According to ωB97M-V/C-PCM//B3LYP-D4 with no outer waters and a literature proton hydration energy, the aqueous-phase conversion of [ScCl₂(H₂O)₅]⁺ to [ScCl₂(OH)(H₂O)₃] with release of H₂O and H⁺ (remark: the same calculation in ωB97M-V/SMD missed its lab check) has a pK_a at 25 °C of -3.3. At the r²SCAN+rVV10 level, the band of the symmetric Hf-Cl stretch of Cl bonded to Hf (mixed with the skeletal bend at Hf bonded to three Cl and three O; one mode per cell) at the reacting site after the step Ta-O-H* + HfCl4 → Ta-O-HfCl3* + HCl (earlier: TaCl5 binds at O-H and loses Cl as HCl, then H2O replaces the grafted group's Cl with OH, releasing HCl (four times)) on α-cristobalite SiO₂(101) slab bearing 4.9 single silanols (≡Si-OH) per square nanometer of surface (computational cell 1.6 nm² in area) (remark: the product may have lower forms; less sure, as it couples to atoms that were held) shows a contribution of the assigned motion to the band of 57 %. According to r2SCAN, an N vacancy near the interface of SiO₂ on the polar faces of Al₀.₂₅Ga₀.₇₅N (5.8 Å into the Al0.25Ga0.75N from interface 2, the N face, (000-1), of Al0.25Ga0.75N against SiO2, at a site bonded to 2 Al + 2 Ga, Fermi level at the VBM of Al0.25Ga0.75N, against N2 molecules) (remark: one site in one model; includes a wider rearrangement of the stack; not converged with the cell's size; an unsure charge correction; not checked against measurements) has a ΔEf, charge state +3 of 1.86 eV. According to r²SCAN ΔSCF on r²SCAN+rVV10 geometries, a V atom (in Cl2OV; bonded to O and 2 Cl, and to 2 O of the surface) of the adsorbed product of the step O-H* + VOCl3 → O-VOCl2* + HCl on hydroxyl-covered monoclinic HfO₂(-111) with OH densities of 2.3 nm⁻² (terminal) and 2.3 nm⁻² (bridging) (adsorbate coverage of 0.76 per nm²) (remark: not checked against measurements; the product may have lower forms; less sure, as electrons probably drifted into a level that the hole pulls down; less sure for a transition metal in a compound) has a V 2p3/2 XPS peak shift on the binding-energy scale (zero at V bonded to O and 3 Cl in gas-phase VOCl₃) of -2.11 eV and a CLS_FS of V 2p3/2 with respect to V bonded to O and 3 Cl in gaseous VOCl₃ of -1.74 eV. At the transition-state theory on HSE06-D3(BJ)//r²SCAN+rVV10 level, the reaction N-H* + SiH2(NMe2)2 → N-SiH2(NMe2)* + HNMe2 (first ligand exchange) on β-Si₃N₄(0001) surface with 6.0 NH₂/nm² and 6.0 NH/nm² (simulation box cross-sectional area: 1.50 nm2) (remark: r2SCAN+rVV10 missed its lab check on barriers; a higher saddle may lie on the way) shows a base-10 log of the elementary-step rate constant, in s⁻¹, from the adsorbed initial state at 100 °C of -2.8, a base-10 log of the elementary-step rate constant, in s⁻¹, from the adsorbed initial state at 200 °C of 0.2, a base-10 log of the elementary-step rate constant, in s⁻¹, from the adsorbed initial state at 300 °C of 2.1 and a base-10 log of the elementary-step rate constant, in s⁻¹, from the adsorbed initial state at 400 °C of 3.4. According to ωB97M-V/SMD//B3LYP-D4, the F⁻-containing aqueous H₂O₂ oxidation of the Si-C bond of Si(OH)₂F-CH₃ (cluster model of a low-k dielectric organosilicate) (stepwise oxidation mechanism, with 3 additional explicit waters, etchant as a preformed complex at 1 M) (remark: this method missed its lab check) has an electronic complexation energy (reactant complex minus separated reactants) of -54.6 kJ mol⁻¹, a ΔEel(separated reactants → TS1, Si–O formation + 2 H transfers) of 7.1 kJ mol⁻¹, an E_elec rel. to isolated reactants (INT, adduct) of -2.9 kJ mol⁻¹ and an electronic energy of the post-reactive complex measured from the reactants at infinite separation of -386.9 kJ mol⁻¹. According to RPBE ΔSCF on r²SCAN+rVV10 geometries, a C atom (bonded to 2 H and 2 C; one of 2 alike) of intact adsorbed BuPO3H2 on bare Ru(0001) surface (adsorbate coverage of 0.63 per nm²) (remark: not checked against measurements) has a core-level C 1s binding-energy shift (relative to C bonded to 2 H and 2 C in gaseous BuPO3H2, a mean over 2 such atoms, after adding the adsorbate-free surface's work function) of -1.32 eV. At the rev-vdW-DF2 level, an ordered monolayer of the thiol C10H5F17S (R-SH → RS* + H*, R = 1H,1H,2H,2H-perfluorodecyl, H* on a surface anion) on pristine m-ZrO₂(001) (surface density 3.73 molecules per nm², 1 in each cell) (remark: this kind of calculation missed its lab check; such changes were mostly too negative; the surface may rebuild to a lower form) shows a Φ_coated − Φ_uncoated (step in E_vac at zero band bending) of 0.45 eV. At the RPBE ΔSCF on r²SCAN+rVV10 geometries level, a C atom (bonded to 3 C, and to Ir of the surface) of intact adsorbed (1,3-cyclohexadiene)(methylcyclopentadienyl)iridium on bare Ir(111) surface (adsorbate coverage of 0.98 per nm²) (remark: not checked against measurements; partly dissociated, with a bond stretched by over 18%) shows a core-level C 1s binding-energy shift (relative to C bonded to 3 C and Ir in gaseous Ir(MeCp)(chd), after adding the adsorbate-free surface's work function) of -0.88 eV. At the HSE06 level, the Mnᵢ defect in ordered Ga₀.₅Al₀.₅Sb (space group #115) (alloy with an ordered atomic arrangement) (remark: a lower state may be missing; this method missed its lab check on levels) shows an emission bandwidth at 300 K for hole capture by a center of charge +1 of 0.22 eV. At the r2SCAN level, the Fᵢ–Li(Ga) center in wurtzite GaN (space group #186) (spin magnetic moments of 0 and 1 μB in charge states -1 and -2, respectively) (remark: a lower electronic state was found; one vibration describes it poorly; from an extrapolated curve; such values missed their lab check) shows a HR factor, q = -2, starting at the q = -1 geometry of 91. At the harmonic transition-state theory on optB88-vdW//rev-vdW-DF2 level, the reaction Co(acac)2* → Co(CH3C(O)CHC(CH2)O)(acac)* + H* on Si-terminated CoSi2(111) precovered with 4.7 I per nm² (1.49 nm² cell, acac: acetylacetonate) (remark: the same calculation in rev-vdW-DF2 missed its lab check on clean surfaces' barriers; the layer rearranges into a higher form than its reference, and a lower one may exist; may be too fast, as any rise to the separated fragments isn't counted) shows a log10(kf/s⁻¹) at 200 °C of 4.7, a log10(kf/s⁻¹) at 300 °C of 5.8, a log10(kf/s⁻¹) at 400 °C of 6.6 and a log10 of the reactive sticking probability at 300 °C, assuming no blocking by the layer of -2.6.